Computed values

PBEsol run on ordered AlP0.5As0.5 [P3m1], (0001) plane strained biaxially by +2.4% finished: calculated smallest direct gap = 1.470 eV
PBEsol run on Cd8PdNi3 [Pm-3m] finished: lowest optical phonon at the zone centre (negative if imaginary) = 73.32 cm⁻¹
r2SCAN run on TaLa2NaO6 [P21/c] (remark: without LO-TO splitting) finished: highest zone-center phonon = 737 cm⁻¹
PET-OMat-S (machine-learned potential) run on ZnPd2In [Fm-3m] (remark: without LO-TO splitting) finished: highest zone-center phonon = 162 cm⁻¹
LDA run on AgCs2Cl [Cmcm] finished: formation energy = -1.12 eV per atom
HSE06 run on chalcopyrite MgSiAs2 [I-42d], (001) plane strained biaxially by -1.5% (remark: without LO-TO splitting) finished: highest zone-center phonon = 403 cm⁻¹
PBEsol run on Al2GaBN4 [R3m] finished: formation energy = -0.95 eV per atom
SCAN run on OsLaSi3 [I4mm] finished: calculated band gap = 0.00 eV